Computed values

When an interstitial H atom close to the interface of amorphous HfO2 with single-layer WSe2 (0.3 Å into the monolayer WSe2 from interface 1, bonded to 1 O at charge +1, bonded to 1 Hf at charge -1) is calculated with HSE06+D3(BJ) (remark: one site in one model; its depth differs with its charge; this method missed its lab check), the ε(+1/-1) − E_VBM (monolayer WSe2) is 1.35 eV, the transition level below conduction band of monolayer WSe2 (+1/-1) is 0.40 eV, the +1/-1 trap level above the valence band edge of amorphous HfO2 is 3.71 eV and the E_c − E(+1/-1), amorphous HfO2 is 1.84 eV.